Calculated properties

Compound  Case  Functional  Remark  Ground-state Bader charge of Ge [e]  Final-state Bader charge of Ge, including the core-hole charge [e]
bare Ge(100), with buckled dimers (p(2×2))  surface Ge atom (bonded to 3 Ge, and to Sn of the adsorbate; 0.8 Å below the adsorbate-free surface's top heavy atom) beside the adsorbed product of the step Sn(NMe2)4 → Sn(NMe2)3* + NMe2*, coverage 0.78 per nm²  r2SCAN on r2SCAN+rVV10 geometries  the product may have lower forms  -0.08  -0.38